Calculated properties

amorphous InGaZnO4 of low density (5.24 g/cm³), In atom (bonded to 6 O; 3.99 Å from the defect) at an O vacancy (charge 0; the missing O was bonded to 1 Ga and 2 Zn; nearest metals Ga at 1.6 Å, Zn at 1.7 Å, Zn at 2.1 Å, Zn at 2.9 Å and Ga at 3.0 Å) | r2SCAN meta-GGA (remark: such values missed their lab check, which had only other elements; a learned potential made the glass; includes a lasting rearrangement of the glass) | quadrupole coupling C_Q of ¹¹⁵In: 314 MHz | field-gradient asymmetry η: 0.83